Computed values

pair of neutral Si and Lu atoms in vacuum, lowest electronic state found, relative to the separate atoms; scalar-relativistic r2SCAN (remark: not checked against measurements); interaction energy (0.6 Å apart) 771.7 eV; interaction energy (0.7 Å apart) 451.1 eV; interaction energy (0.8 Å apart) 281.1 eV; interaction energy (0.9 Å apart) 180.8 eV; interaction energy (1 Å apart) 116.3 eV; interaction energy (1.1 Å apart) 74.58 eV